| crystal | system | theory | remark | defect-induced initial-state As 3d CLS of a single atom at 1.4 Å from the centre of the defect [eV] | defect-induced initial-state Al 2p CLS of a single atom at 2.8 Å from the centre of the defect [eV] | defect-induced initial-state O 1s CLS of a single atom at 2.8 Å from the centre of the defect [eV] | defect-induced initial-state In 3d CLS of a single atom at 2.9 Å from the centre of the defect [eV] | defect-induced initial-state O 1s CLS of a single atom at 3.0 Å from the centre of the defect [eV] | defect-induced initial-state As 3d CLS of a single atom at 3.3 Å from the centre of the defect [eV] |
|---|---|---|---|---|---|---|---|---|---|
| Al2O3 film on the As-terminated In0.5Ga0.5As(001) substrate | As dangling bond (backed by one As, one Ga and one In) with added F (charge -1; spin moment 1 μB; 0.2 Å into the In0.5Ga0.5As from the interface; nearest its centre are F at 1.4 Å, As at 1.4 Å and Al at 2.8 Å) in a stack | PBEsol on HSE06 geometries | atoms' shifts narrowly missed their lab check; one small model of the interface; the alloy is an ordered stand-in; the passivant doesn't stay bonded at the defect; the defect has rebonded away from its first site | -0.23 | -0.95 | -0.95 | -0.19 | -0.47 | -0.20 |